intermetallic VRh6Zn5 [Cmmm]
functional: r2SCAN
reflectance (450 nm): 59 %
reflectance (550 nm): 60 %
reflectance (633 nm): 60 %
reflectance (650 nm): 60 %